DFT results

Formula  Space group  System  Method  Remark  Result
ZrAs<sub>2</sub>O<sub>7</sub>  P2<sub>1</sub>/c  (12-1) face  r²SCAN  -  E<sub>vac</sub> − E<sub>VBM</sub> 7.90 eV
Na2TeO3  P-3  no spin  r²SCAN  -  calculated E<sub>gap</sub> 3.67 eV
W2Os3Ir3  P21/m  (001) surface  RPBE  on (001), next to Os  RPBE activation energy for N<sub>2</sub> dissociation from the gas phase 1.48 eV; RPBE energy barrier for N<sub>2</sub> dissociation from the molecularly adsorbed state 1.68 eV; DFT-RPBE transition state energy for dissociative chemisorption of N<sub>2</sub> 1.48 eV
Eu3GaO  Imma  -  r²SCAN  -  volume per atom 24.2 Å3/atom
Li<sub>2</sub>SrGeTe<sub>4</sub>  I-42m  (110) face  r2SCAN+rVV10  -  surface energy per unit area 0.43 J m⁻²
Hg<sub>2</sub>(HF)(OH)<sub>2</sub>F<sub>2</sub>  P2<sub>1</sub>  -  HSE06  -  calculated E<sub>g</sub>^dir 3.02 eV; calculated electronic band gap E<sub>g</sub> with SOC included 2.95 eV
Ni(HNO<sub>3</sub>)(NO<sub>3</sub>)<sub>2</sub>  P1  -  r2SCAN+U+rVV10  -  compression modulus 29 GPa
MgZnO<sub>2</sub>  P4/nmm  -  DD-RSH-CAM with spin-orbit coupling  -  calculated DD-RSH-CAM minimum direct gap minus fundamental gap 0.62 eV